First-principles data

- KNa(NO<sub>2</sub>)<sub>2</sub> (#70): r2SCAN total magnetic moment per atom 0.00 Bohr magnetons per atom
- K<sub>2</sub>BeCrF<sub>6</sub> (#139): r2SCAN+U (remark: the magnetic order is undecided) total magnetic moment per atom 0.40 Bohr magnetons per atom
- TaMo (#129): r2SCAN total magnetic moment per atom 0.00 Bohr magnetons per atom
- PbTiF<sub>6</sub> (#148): r2SCAN total magnetic moment per atom 0.00 Bohr magnetons per atom
- BaMg<sub>2</sub>Pb<sub>2</sub> (#139): r2SCAN total magnetic moment per atom 0.00 Bohr magnetons per atom
- KNbOBr<sub>4</sub> (#5): optB86b-vdW total magnetic moment per atom 0.00 Bohr magnetons per atom
- La<sub>2</sub>Sc<sub>4</sub>Al<sub>5</sub> (#139): r2SCAN total magnetic moment per atom 0.00 Bohr magnetons per atom
- Ca5P3H (P63/mcm): HSE06 total magnetic moment per atom 0.00 Bohr magnetons per atom
- CsBaSb (P63/mmc): r2SCAN total magnetic moment per atom 0.00 Bohr magnetons per atom
- Y<sub>2</sub>MoRuB<sub>4</sub> (#31): PBE total magnetic moment per atom 0.00 Bohr magnetons per atom
- RbCuCdI6 (P2): r2SCAN+rVV10 total magnetic moment per atom 0.00 Bohr magnetons per atom
- Tc2Al (I4/mmm): r2SCAN total magnetic moment per atom 0.00 Bohr magnetons per atom
- Lu<sub>2</sub>PtH<sub>2</sub>Se (#160): r2SCAN+D3 total magnetic moment per atom 0.00 Bohr magnetons per atom
- Rb2NaInI6 (Fm-3m): r2SCAN+rVV10 total magnetic moment per atom 0.00 Bohr magnetons per atom
- CaZnSb2 (P21/m): r2SCAN+rVV10 total magnetic moment per atom 0.00 Bohr magnetons per atom
- Pr<sub>2</sub>MgCu<sub>6</sub> (#12): r2SCAN (remark: 4f moments left out) total magnetic moment per atom 0.00 Bohr magnetons per atom
- Y2RuSi2 (C2/m): r2SCAN total magnetic moment per atom 0.05 Bohr magnetons per atom
- LaNiIrH<sub>2</sub> (#187): r2SCAN total magnetic moment per atom 0.00 Bohr magnetons per atom
- In2NbS2 (R3m): r2SCAN total magnetic moment per atom 0.00 Bohr magnetons per atom
- CdSb<sub>2</sub>Br<sub>2</sub> (#166): rev-vdW-DF2 total magnetic moment per atom 0.00 Bohr magnetons per atom
- K<sub>2</sub>Cu<sub>3</sub>S<sub>3</sub> (#189): r2SCAN+rVV10 total magnetic moment per atom 0.00 Bohr magnetons per atom
- TaSeBr2 (Cmcm): rev-vdW-DF2 total magnetic moment per atom 0.00 Bohr magnetons per atom
- Th2O2SeS (P4/nmm): r2SCAN total magnetic moment per atom 0.00 Bohr magnetons per atom
- SrIrGe3 (I4mm): PBEsol total magnetic moment per atom 0.00 Bohr magnetons per atom
- Li<sub>2</sub>NiAl<sub>3</sub> (#156): PBE total magnetic moment per atom 0.00 Bohr magnetons per atom
- AuSn<sub>3</sub>Sb<sub>6</sub> (#166): PBEsol total magnetic moment per atom 0.00 Bohr magnetons per atom
- NaB<sub>5</sub>C (#139): r2SCAN total magnetic moment per atom 0.00 Bohr magnetons per atom
- Sr<sub>4</sub>As<sub>2</sub>O (#139): r2SCAN+rVV10 total magnetic moment per atom 0.00 Bohr magnetons per atom
- HgC2N3 (P-1): optB86b-vdW total magnetic moment per atom 0.00 Bohr magnetons per atom
- TiZn<sub>7</sub> (#225): r2SCAN total magnetic moment per atom 0.00 Bohr magnetons per atom
- BaSbO<sub>2</sub>I (#63): r2SCAN+rVV10 total magnetic moment per atom 0.00 Bohr magnetons per atom
- Y<sub>2</sub>NiSb<sub>4</sub> (#115): r2SCAN+rVV10 total magnetic moment per atom 0.00 Bohr magnetons per atom